Simulation summary

CaPt3Al6 (P2_1/m) | r²SCAN | nearest-neighbour Pt–Al distance 2.46 Å | nearest-neighbour Ca–Al distance 3.06 Å
IrO2F (Cc) | r²SCAN | zz component of the F electric-field-gradient tensor in its principal axis system 17.4 ×10²¹ V/m² | asymmetry parameter of the electric field gradient at F 0.38